Q: What does DD-r2SCAN give for a Se-on-N substitution in wurtzite AlN in P63mc (in its lowest form at each charge) (remark: not checked against measurements)?
A: The (+/0) level relative to the valence band maximum is 5.74 eV, the rate of change with pressure of E_T − E_V for the (+1/0) level is 14 meV/GPa and the pressure derivative of the (+1/0) level depth below the conduction-band minimum is 30 meV/GPa.

Task: estimate the DFT-HSE06 result for a complex of a C-on-O substitution and a Si-on-Ga substitution in β-Ga2O3 (in its lowest form at each charge) (remark: its two charges lie on unlike sites or axes; not checked against measurements).
Answer: (0/-) level relative to the valence band maximum 3.58 eV, rate of change with pressure of E_T − E_V for the (0/-1) level 23 meV/GPa and pressure derivative of the (0/-1) level depth below the conduction-band minimum 23 meV/GPa

Task: estimate the DFT-r2SCAN result for the Ge–vacancy pair in diamond cubic Si (in its lowest form at each charge) (remark: the spin is unsure).
Answer: (0/-) level relative to the valence band maximum 0.60 eV, rate of change with pressure of E_T − E_V for the (0/-1) level 4 meV/GPa and pressure derivative of the (0/-1) level depth below the conduction-band minimum -22 meV/GPa

Q: What does DFT-HSE06 give for Al on Ga's site next to N on O's site in InGaZnO4 in P2/m (with its cations ordered, in its lowest form at each charge) (remark: the pair may not be bound; its two charges lie on unlike sites or axes; not checked against measurements)?
A: The (2+/0) level relative to the valence band maximum is 1.14 eV, the rate of change with pressure of E_T − E_V for the (+2/0) level is -37 meV/GPa and the pressure derivative of the (+2/0) level depth below the conduction-band minimum is 60 meV/GPa.

Task: estimate the DFT-HSE06 result for interstitial Cr in β-MoSi2 in P6222 (remark: an unsure finite-size correction; a lower state may be missing; less sure for a partly filled d or f shell; a charge may not be stable; this method missed its lab check).
Answer: (+/0) level relative to the valence band maximum 0.09 eV and (+/0) level's depth below the conduction band minimum 0.45 eV

Task: estimate the r2SCAN with HSE06 band edges + a hydrogenic model with r2SCAN's band mass result for a Sb-on-Cd substitution in zinc-blende CdS in F-43m.
Answer: (+/0) level relative to the valence band maximum 2.08 eV and (+/0) level's depth below the conduction band minimum 0.03 eV

Q: What does DFT-r2SCAN give for a carbon–silicon divacancy in 4H-SiC (on the hexagonal site of C and the quasi-cubic site of Si, net spin 0 μB at charge -2 and 1 μB at charge -3) (remark: one charge would lose its carrier to a band; this method missed its lab check)?
A: The (2-/3-) level relative to the valence band maximum is 2.65 eV and the (2-/3-) level's depth below the conduction band minimum is -0.05 eV.

Task: estimate the r2SCAN+rVV10 with HSE06 band edges + a hydrogenic model with r2SCAN's band mass result for Al at an interstitial site in cubic GaSb (remark: an unsure finite-size correction; a lower state may be missing; spin-orbit coupling matters here, and is left out).
Answer: (+/0) level relative to the valence band maximum 0.88 eV and (+/0) level's depth below the conduction band minimum 0.00 eV

Q: What does r2SCAN+rVV10 + spin-orbit coupling give for O2 occupying one Se site in an unsupported 1T-phase HfSe2 monolayer (remark: the same atoms are lower as another defect; such values missed their lab check)?
A: The (0/2-) level relative to the valence band maximum is 0.34 eV, the (0/2-) level's depth below the conduction band minimum is 0.44 eV and the ε(0/-2) − E_vac is -5.38 eV.

Q: What does DD-r2SCAN give for interstitial Zr in monoclinic ZrO2 in P21/c (in its lowest form at each charge) (remark: not checked against measurements)?
A: The (3+/2+) level relative to the valence band maximum is 4.12 eV, the rate of change with pressure of E_T − E_V for the (+3/+2) level is -19 meV/GPa and the pressure derivative of the (+3/+2) level depth below the conduction-band minimum is 21 meV/GPa.

Q: What does DFT-HSE06 give for Sn on W's site in free-standing monolayer 2H-WSe2 (remark: such values missed their lab check)?
A: The (+/0) level relative to the valence band maximum is 0.28 eV, the (+/0) level's depth below the conduction band minimum is 1.80 eV, the ε(+1/0) − E_vac is -5.19 eV, the (0/-) level relative to the valence band maximum is 1.09 eV, the (0/-) level's depth below the conduction band minimum is 0.99 eV and the ε(0/-1) − E_vac is -4.39 eV.

Task: estimate the dielectric-dependent range-separated hybrid r2SCAN result for Au on Mo's site in free-standing monolayer 2H-MoSe2 (remark: the defect holds the carrier little better than the perfect sheet does; such values missed their lab check).
Answer: (-/2-) level relative to the valence band maximum 2.44 eV, (-/2-) level's depth below the conduction band minimum -0.01 eV and ε(-1/-2) − E_vac -3.54 eV

Q: What does DFT-HSE06 give for a C-on-Ba substitution in tetragonal BaTiO3 in P4mm (remark: the perfect host is probably unstable at 0 K; the host's gap is unsure)?
A: The (2+/0) level relative to the valence band maximum is 3.29 eV and the (2+/0) level's depth below the conduction band minimum is 0.07 eV.

Task: estimate the r2SCAN with HSE06 band edges result for substitutional Se in C in Fd-3m (remark: an unsure finite-size correction; the host's gap may be too narrow).
Answer: (2+/+) level relative to the valence band maximum 2.85 eV and (2+/+) level's depth below the conduction band minimum 2.44 eV

Task: estimate the HISS result for a Se-on-O substitution in α-quartz SiO2 (net spin 2 μB at charge +2 and 1 μB at charge +1, in a metastable form at charge +1) (remark: the spin is unsure; this method missed its lab check).
Answer: (2+/+) level relative to the valence band maximum 2.27 eV and (2+/+) level's depth below the conduction band minimum 6.71 eV

Task: estimate the DD-r2SCAN result for a complex of a Si-on-Hf substitution and Cu at an interstitial site in m-HfO2 (in its lowest form at each charge) (remark: not checked against measurements).
Answer: (3+/2+) level relative to the valence band maximum 0.93 eV, rate of change with pressure of E_T − E_V for the (+3/+2) level -12 meV/GPa and pressure derivative of the (+3/+2) level depth below the conduction-band minimum 20 meV/GPa

Task: estimate the r2SCAN+rVV10 result for freestanding 1T-PtSe2 monolayer with one Pt vacancy (remark: depends on the cell's size; such values missed their lab check).
Answer: (+/0) level relative to the valence band maximum 0.22 eV, (+/0) level's depth below the conduction band minimum 1.36 eV and ε(+1/0) − E_vac -5.73 eV

Q: What does DFT-HSE06 give for a Rh-on-B substitution in h-BN in P63/mmc (remark: less sure for a partly filled d or f shell; a charge may not be stable; the host's gap may be too narrow)?
A: The (2-/3-) level relative to the valence band maximum is 5.25 eV and the (2-/3-) level's depth below the conduction band minimum is 0.26 eV.

Task: estimate the DD-RSH-CAM result for Ru at an interstitial site in ordered In0.125Al0.875N in Cm (an ordered alloy) (remark: a lower state may be missing; less sure for a partly filled d or f shell; a charge may not be stable; not converged with the cell's size; this method missed its lab check).
Answer: (-/2-) level relative to the valence band maximum 5.16 eV and (-/2-) level's depth below the conduction band minimum 0.07 eV

Q: What does DD-RSH-CAM give for a C-on-S substitution in CdI2-type HfS2 (remark: a charge may not be stable)?
A: The (2+/+) level relative to the valence band maximum is 0.87 eV, the (2+/+) level's depth below the conduction band minimum is 1.17 eV, the (+/0) level relative to the valence band maximum is 0.92 eV and the (+/0) level's depth below the conduction band minimum is 1.13 eV.

Q: What does rev-vdW-DF2 give for a vacancy of As in free-standing monolayer arsenene (buckled honeycomb) (remark: depends on the cell's size; such values missed their lab check)?
A: The (+/0) level relative to the valence band maximum is 0.10 eV, the (+/0) level's depth below the conduction band minimum is 1.46 eV and the ε(+1/0) − E_vac is -5.39 eV.

Q: What does DFT-HSE06 give for Pd on Si's site in α-Si3N4 in P31c (on the 6c site with 4 N neighbours at a mean 1.74 Å) (remark: less sure for a partly filled d or f shell; the host's gap may be too narrow)?
A: The (+/0) level relative to the valence band maximum is 0.80 eV, the (+/0) level's depth below the conduction band minimum is 5.33 eV, the (0/-) level relative to the valence band maximum is 1.88 eV, the (0/-) level's depth below the conduction band minimum is 4.25 eV, the (-/2-) level relative to the valence band maximum is 3.24 eV and the (-/2-) level's depth below the conduction band minimum is 2.89 eV.

Task: estimate the DFT-HSE06 result for a missing Ca atom in cubic CaF2 (in its lowest form at each charge) (remark: not checked against measurements).
Answer: (-/2-) level relative to the valence band maximum 1.81 eV

Task: estimate the DD-RSH-CAM result for a Na-on-As substitution in monoclinic As2Se3 in P21/c (on the 4e site with 3 Se neighbours at a mean 2.42 Å).
Answer: (2+/0) level relative to the valence band maximum 0.60 eV, (2+/0) level's depth below the conduction band minimum 1.59 eV, (0/2-) level relative to the valence band maximum 1.43 eV and (0/2-) level's depth below the conduction band minimum 0.76 eV